Calculated properties

Crystal; Space group; Case; Method; Remark; Result
Nb6Ru7; R-3m; (10-11) surface, 13.1 Å film; HISS; -; calculated band gap 0.00 eV
Nb2Pd9In; P4/mmm; Cd incorporated on the Pd sublattice (Cd_Pd) (site 4 of 4), 1 in 18; r2SCAN meta-GGA; -; substitution energy 1.28 eV
Sr2SnO4; P42/ncm; Ga substituting for Sn, 1 in 4; TM; -; "net spin moment of the cell 1 μB; largest spin moment on one atom 0.183 μB"
CaSnTeO6; P312; (11-20) surface, 10.6 Å film; HISS; -; electron affinity 4.58 eV
V2Pd9Al; P4/mmm; W incorporated on the vanadium sublattice (W_V), 1 in 8; SevenNet-0 (machine-learned potential); -; substitution energy 0.74 eV
Mg2Hg4S2TeSe3; P1; -; r2SCAN meta-GGA; doubtful; hole mass (harmonic mean over directions) 0.191 m_e
AgAuS2; P-1; Cu incorporated on the Ag sublattice (Cu_Ag), 1 in 9; r2SCAN meta-GGA; -; "lattice constant a 3.525 Å; lattice constant b 4.321 Å; lattice constant c 6.487 Å; mean distance from the doped site to its 2 nearest neighbours 2.186 Å; change in volume per atom -0.502 %"
BaCaPb2Sn4O12; P4/mmm; -; DFT-LDA; doubtful: it includes the strain energy of another functional's geometry; formation energy -2.14 eV/atom
Sn4CdHg3S8; P-3m1; -; r2SCAN meta-GGA; -; formation energy -0.32 eV/atom
ScTi2Ir9; P4/mmm; Ag incorporated on the Ir sublattice (Ag_Ir) (site 1 of 4), 11.1% Ag; HSE06 hybrid DFT; -; density of states within about 0.4 eV of the Fermi level 0.558 states/eV per atom
PdAuSnSb; -; (11-20) film, about 8 Å thick, with In for the outermost Sn; optPBE-vdW; -; calculated band gap 0.00 eV
TiCu4; I4/m; (100) surface, 5.8 Å film; DFT-LDA; -; work function 4.78 eV
Li4Ba2SrCaP4; C2/m; -; GGA-PBEsol; -; formation energy -0.98 eV/atom
Zr3NbC2N2; R-3m; -; HSE06 hybrid DFT; -; calculated band gap 0.00 eV
Pt4S3Se5; -; neutral Se-site vacancy (V_Se) (site 3 of 5) in a sheet, 36-atom cell; TASK; -; "calculated widest gap near the Fermi level 0.749 eV; calculated gap between filled and empty levels 0.749 eV"
CaPt2AlSi; P4/nmm; (1 0 0) slab, 12.4 Å film; r2SCAN+SOC; -; work function 3.96 eV
HfNb3Mo2N6; P3m1; Cr incorporated on the Mo sublattice (Cr_Mo) (site 2 of 2), 1 in 8; HSE06 hybrid DFT; -; "density of states within about 0.4 eV of the Fermi level 0.224 states/eV per atom; spin polarisation near the Fermi level -7.56 %; net spin moment of the cell 1.897 μB; largest spin moment on one atom 2.739 μB"
Ba3Zn4Ge2; C2/m; (1 1 0) slab, 16.5 Å film; HSE06 hybrid DFT; -; density of states within about 0.2 eV of the Fermi level 0.469 states/eV per atom
B5N3As2; Cm; Sb incorporated on the As sublattice (Sb_As) (site 1 of 2), 1 in 6; GGA-PBEsol; -; density of states within about 0.4 eV of the Fermi level 0.073 states/eV per atom
Sc4AlInN6; Cmmm; -; MS2; -; calculated band gap 0.66 eV
Zr2Ni2Sn; P42/mnm; -; SOGGA; doubtful: it includes the strain energy of another functional's geometry; formation energy -0.65 eV/atom
WMoRu3Co3; P-6m2; Fe incorporated on the Ru sublattice (Fe_Ru), 1 in 9; r2SCAN+rVV10; -; density of states within about 0.4 eV of the Fermi level 0.826 states/eV per atom
CaTiSb2; R3m; (11-20) slab, 6.0 Å film; HSE06 hybrid DFT; doubtful: this k-mesh is coarse for a metal; electron affinity 3.09 eV
Al2InAs3; Cmc21; -; r2SCAN meta-GGA; -; electron effective mass 0.11 m_e